DFT results

Q: What does r2SCAN ΔSCF on r2SCAN+rVV10 geometries give for an S atom (bonded to C, and to 2 Ru of the surface) of intact adsorbed COS on Ru(0001), with a quarter layer of O in hcp hollows (2×2) (coverage 0.99 per nm²) (remark: not checked against measurements; partly dissociated, with a bond stretched by over 18%; at best metastable, as a reacted form is lower)?
A: The S 2p3/2 BE shift (after adding the work function of the surface without adsorbates, reference: S attached to C in COS vapor) is -3.49 eV, the initial-state part of BE(S 2p3/2) + Φ(adsorbate-free surface) − BE(2p3/2 of C-bonded S in COS gas) is 0.78 eV and the core-hole screening part of the S 2p3/2 CLS relative to S bonded to C in an isolated COS molecule, with the pre-adsorption surface work function added to the binding energy is -4.27 eV.

Q: What does PBEsol ΔSCF on r2SCAN+rVV10 geometries give for an S atom (in C2H5S; bonded to C, and to Si of the surface; accepting an H bond from O) of the adsorbed product of the step OH* + EtSH → SEt* + H2O on α-cristobalite SiO2(101) with 4.9 single silanols per nm² (coverage 0.61 per nm²) (remark: not checked against measurements; the product may have lower forms)?
A: The S 2p3/2 core-electron binding energy shift (ΔCEBE) relative to S bonded to H and C in the free ethanethiol molecule is -0.66 eV.

Q: What does RPBE ΔSCF on r2SCAN+rVV10 geometries give for an S atom (bonded to H and C, and to 2 Mo of the surface) of intact adsorbed BuSH on clean Mo(110) surface (adsorbed at an areal density of 0.89/nm²) (remark: not checked against measurements; at best metastable, as a reacted form is lower)?
A: The core-level S 2p3/2 binding-energy shift (relative to S bonded to H and C in gaseous BuSH, after adding the adsorbate-free surface's work function) is -0.59 eV.

Q: What does r2SCAN ΔSCF on r2SCAN+rVV10 geometries give for an S atom (in CH3O3S; bonded to 3 O and C) of reacted MeSO3H (split into CH3O3S (on Hf) and H (on O)) on hydroxylated m-HfO2(-111) with terminal and bridging OH coverages of 2.3 and 2.3 nm⁻² (adsorbed at an areal density of 0.76/nm²) (remark: not checked against measurements; other products may be lower)?
A: The S 2p3/2 core-level shift relative to S bonded to 3 O and C in gas-phase MeSO3H is -1.47 eV, the initial-state part of the S 2p3/2 shift (relative to S bonded to 3 O and C in gaseous MeSO3H) is -0.01 eV and the final-state (screening) part of the S 2p3/2 shift (relative to S bonded to 3 O and C in gaseous MeSO3H) is -1.46 eV.

Task: estimate the r2SCAN ΔSCF on r2SCAN+rVV10 geometries result for an S atom (bonded to 2 H, and to 2 Ru of the surface) of intact adsorbed H2S on bare RuAl(110) (coverage 1.00 per nm²) (remark: not checked against measurements; at best metastable, as a reacted form is lower).
Answer: ΔEB(S 2p3/2) relative to S bound to 2 H in H2S(g), with the adsorbate-free work function φ added to the Fermi-referenced EB -1.16 eV, initial-state contribution to ΔCEBE(S 2p3/2) w.r.t. S bonded to 2 H in an isolated H2S molecule, with the work function φ of the adsorbate-free slab added 2.73 eV and screening contribution ΔE_scr to the S 2p3/2 XPS shift from S with 2 H nearest neighbours in H2S vapour, after adding the surface's pre-adsorption work function -3.89 eV

Q: What does PBEsol ΔSCF on r2SCAN+rVV10 geometries give for an S atom (bonded to 2 O) of intact adsorbed SO2 on clean Si(100)-p(2×2) with buckled dimers (adsorbed at an areal density of 0.85/nm²) (remark: not checked against measurements; less sure, as electrons probably drifted into a level that the hole pulls down)?
A: The S 2p3/2 binding energy shift relative to S bonded to 2 O in gas-phase SO2 is -5.14 eV.